First-principles data

Th7Rh3 in P63mc, no. 186 was studied in DFT-r2SCAN, where its mean Bader basin volume (Th) equals 27.8 Å³ and its mean Bader basin volume (Rh) equals 26.0 Å³.
La3WC3 in Cmcm was studied in DFT-r2SCAN, where its mean Bader basin volume (La) equals 22.1 Å³, its mean Bader basin volume (W) equals 20.9 Å³ and its mean Bader basin volume (C) equals 18.0 Å³.
Within DFT-r2SCAN, MgNb2C in P63/mmc, no. 194 is found to have a mean Bader basin volume (Mg) of 7.8 Å³, a mean Bader basin volume (Nb) of 22.4 Å³ and a mean Bader basin volume (C) of 11.4 Å³.
Pd12Pt5Au in C2/m was studied in DFT-r2SCAN, where its mean Bader basin volume (Pd) equals 14.4 Å³, its mean Bader basin volume (Pt) equals 16.7 Å³ and its mean Bader basin volume (Au) equals 16.6 Å³.
C14H20N2O3S in P-1 was studied in r2SCAN+rVV10, where its mean Bader basin volume (C) equals 9.4 Å³, its mean Bader basin volume (H) equals 6.4 Å³, its mean Bader basin volume (O) equals 17.7 Å³, its mean Bader basin volume (N) equals 13.0 Å³ and its mean Bader basin volume (S) equals 5.6 Å³.
Within r2SCAN+U+rVV10, CuBr2 in C2/m, no. 12 is found to have a mean Bader basin volume (Cu) of 12.1 Å³ and a mean Bader basin volume (Br) of 31.5 Å³.
In3(PO4)2 in I-43d, no. 220 was studied in DFT-r2SCAN, where its mean Bader basin volume (In) equals 16.3 Å³, its mean Bader basin volume (P) equals 2.8 Å³ and its mean Bader basin volume (O) equals 15.0 Å³.
Y2Au4Ga3Al in P-4m2, no. 115 was studied in DFT-r2SCAN, where its mean Bader basin volume (Y) equals 16.6 Å³, its mean Bader basin volume (Au) equals 26.8 Å³, its mean Bader basin volume (Ga) equals 15.5 Å³ and its mean Bader basin volume (Al) equals 8.5 Å³.
Within r2SCAN+rVV10, TlCdSnCl5 in C2/c, no. 15 is found to have a mean Bader basin volume (Tl) of 33.0 Å³, a mean Bader basin volume (Cd) of 20.2 Å³, a mean Bader basin volume (Sn) of 22.6 Å³ and a mean Bader basin volume (Cl) of 33.8 Å³.
Sr5Mg4In in P4/mmm, no. 123 was studied in DFT-r2SCAN, where its mean Bader basin volume (Sr) equals 24.9 Å³, its mean Bader basin volume (Mg) equals 47.0 Å³ and its mean Bader basin volume (In) equals 49.2 Å³.
KPuO3 in Pm-3m, no. 221 was studied in r2SCAN+U, where its mean Bader basin volume (K) equals 18.1 Å³, its mean Bader basin volume (Pu) equals 14.6 Å³ and its mean Bader basin volume (O) equals 15.0 Å³.
Within DFT-r2SCAN, Rb2ScInO4 in P-3m1, no. 164 is found to have a mean Bader basin volume (Rb) of 20.8 Å³, a mean Bader basin volume (Sc) of 8.9 Å³, a mean Bader basin volume (In) of 12.1 Å³ and a mean Bader basin volume (O) of 14.4 Å³.